- Co4RhTa (F-43m, cubic): DFT-PBEsol density of states within about 0.2 eV of the Fermi level 1.607 states/eV per atom, spin polarisation near the Fermi level -62.45 %, shear modulus (Hill average) 101.8 GPa, Young's modulus (Hill average) 268.5 GPa, elastic constant C11 379.2 GPa, elastic constant C12 181.8 GPa
- Al2PSb (C2/m, monoclinic): DFT (r2SCAN) density of states within about 0.2 eV of the Fermi level 0.332 states/eV per atom, mean Fermi velocity 8.945 10⁵ m/s